Crystal; Case; Functional; Remark; Result
otherwise adsorbate-free InN(101̄0) surface; "reaction In(CH3)2* + H* → InCH3* + CH4(g) (elimination from an adsorbed fragment; the group's CH3 leaves with the other site's H) at two bonded surface atoms (In-H and N-In(CH3)2), in-plane supercell area 1.61 nm²"; r2SCAN+rVV10; the surface rearranged as it relaxed; "TS distance between the C and H atoms that become bonded 1.51 angstrom; TS bond length of the In–C bond that is cleaved 2.39 angstrom; TS bond length of the In–H bond that is cleaved 1.99 angstrom; lower bound on the TS imaginary frequency 1280 1/cm"
2×1-reconstructed Si(001) with rebonded SB steps, otherwise H-terminated; "reaction SiH2CH3* + H* → SiH2* + CH4(g) (elimination from an adsorbed fragment; the group's CH3 leaves with the other site's H) at two neighbouring rebonded atoms at a step's foot (Si-SiH2CH3 and Si-H), in-plane supercell area 4.73 nm²"; r2SCAN+rVV10; -; "TS distance between the C and H atoms that become bonded 1.20 angstrom; TS bond length of the Si–C bond that is cleaved 2.18 angstrom; TS bond length of the Si–H bond that is cleaved 2.26 angstrom; lower bound on the TS imaginary frequency 263 1/cm"
GaAs(001)-c(4×4)α, otherwise clean; reaction C2H5* + H* → C2H6(g) (recombinative desorption) at the two atoms of one dimer (Ga-C2H5 and As-H), dimer located midway along its block, lateral cell area 1.28 nm²; r2SCAN+rVV10; the surface rearranged as it relaxed; "TS distance between the C and H atoms that become bonded 1.56 angstrom; TS bond length of the Ga–C bond that is cleaved 2.16 angstrom; TS bond length of the As–H bond that is cleaved 1.89 angstrom; lower bound on the TS imaginary frequency 1209 1/cm"